## tetragonal ScMgCu2Ba4O5Te2F (P4/nmm)
HSE06+D3 results
calculated bandgap energy: 2.10 eV

## rhombohedral GaHgSbTe (R3m)
derived from HSE06, and from the study of doping limits (r2SCAN+rVV10, against HSE06's band edges) results
separation of the n-type and p-type Fermi-level pinning energies: 0.39 eV

## triclinic Zn24Ni15Ca (P-1)
r²SCAN results
modulus of rigidity (G): 45 GPa
modulus of elasticity in tension: 119 GPa

## orthorhombic AlMg2LiS4 (Pmn21)
HSE06 results
calculated minimum direct band gap: 4.95 eV

## tetragonal Ce2AsO2 (I4/mmm)
r²SCAN results
theoretical density: 6.92 g/cm3
energy above the convex hull of competing phases: -7 meV per atom
cohesive energy: 6.27 eV atom⁻¹
density of states at the Fermi level: 1.10 per eV per atom

## CdFe15TiGe7O32 (Cm)
HSE06 results
theoretical density: 5.50 g/cm3
energy above the convex hull of competing phases: 28 meV per atom

## orthorhombic tungstic oxide (WO3) (Imm2)
r²SCAN results
theoretical density: 7.07 g/cm3
cohesive energy: 6.43 eV atom⁻¹
lab value: WO3 (P21/c): density 7.29 g/cm³ (298 K), cohesive energy 2439.8 kJ/mol (atomisation enthalpy at 298 K)

## tetragonal CuCaSrO2I2 (I4mm)
r2SCAN+U+rVV10 results
sliding energy barrier: 4.71 meV Å⁻²
sliding energy barrier (higher value if there are two interlayer gaps): 4.71 meV Å⁻²

## tetragonal Mn3Si5 (P-4n2)
r²SCAN results
magnetization M: 0.12 μ_B/atom

## TiO (P-62m)
r²SCAN results
theoretical density: 5.17 g/cm3
energy above the convex hull of competing phases: -70 meV per atom
cohesive energy: 6.57 eV atom⁻¹
density of states at the Fermi level: 0.09 per eV per atom
lab value: TiO (cubic, Fm-3m): density 4.917 g/cm³ (298 K, macroscopic density, quenched from 1000 C, vacancy-containing); TiO (phase not stated): cohesive energy 1238.8 kJ/mol (enthalpy of atomisation at 298.15 K)

## triclinic ScBi16GdAs6Te18 (P1)
r2SCAN+rVV10 results
E_form: -0.27 eV atom⁻¹

## GaTaMo2Te3 (P21/m)
r2SCAN+rVV10 results
magnetization M: 0.00 μ_B/atom